Simulation summary

a free-standing HfO2 slab (parent phase: monoclinic P21/c, orientation: (-101), cation layers: 8) (1 HF(ads) per side per cell, cell area 35 Å²) was studied in LDA on r2SCAN+rVV10 geometries (remark: not checked against measurements; sensitive to the arrangement of H), where its absolute difference in E_vac between the top and bottom surfaces equals 0.01 eV. a free-standing (110) film of 2 cation layers cut from tetragonal (P42/nmc) Hf0.5Zr0.5O2 (indexed on a 3.6 × 3.6 × 5.2 Å cell, Hf and Zr in alternate planes, with 2 H2O taken up on each face per 26 Å² cell) was studied in r2SCAN+rVV10 (remark: not checked against measurements; sensitive to the arrangement of H), where its absolute difference in E_vac between the top and bottom surfaces equals 0.02 eV. a free-standing (001) film of 6 cation layers cut from tetragonal (P42/nmc) ZrO2 (indexed on a 3.6 × 3.6 × 5.2 Å cell, with 4 H2O taken up on each face per 26 Å² cell) was studied in PBEsol on r2SCAN+rVV10 geometries (remark: not checked against measurements; it may have no barrier to the lower form; some molecules are loosely bound and turn easily; sensitive to the arrangement of H; only metastable), where its absolute difference in E_vac between the top and bottom surfaces equals 0.02 eV.